ordered EuZnSi0.5Ge0.5 (P-6m2, #187)
functional: DFT (r2SCAN)
volume per atom: 22.2 Å³ per atom

LaCrCl2F4 (I4/mmm), no spin
functional: r2SCAN+rVV10
ΔE vs. ferromagnetic start: 3047 meV per Cr atom

ordered ZnSn0.5Ge0.5As2 (Ama2, #40)
functional: PET-OMat-S (machine-learned potential)
bulk elastic modulus: 53 GPa

MoPt2Se5Te (Cm, #8), +1.5% uniaxial strain along [010]
functional: PBE0
calculated E_gap: 1.00 eV

BiInSe3 (R3m, #160)
functional: HISS+SOC
calculated Eg^dir: 0.928 eV
hole eff. mass (directional harmonic avg.): 0.383 m0

SrCo3O4 (P4/mmm, #123)
functional: DFT (r2SCAN)
density of electronic states g(E) within roughly 0.2 eV on either side of the Fermi level: 0.283 states/eV per atom
largest local spin magnetic moment μ_spin: 2.665 Bohr magnetons

PbZn3S2Se2 (Pmm2, #25)
functional: PET-MAD-S 1.6 (machine-learned potential)
enthalpy of formation: -0.76 eV atom⁻¹

ordered Sn0.5Si0.125Ge0.375 (R3m, #160), +1.5% uniaxial strain along [0001]
functional: DFT-PBEsol
volume per atom: 28.4 Å³ per atom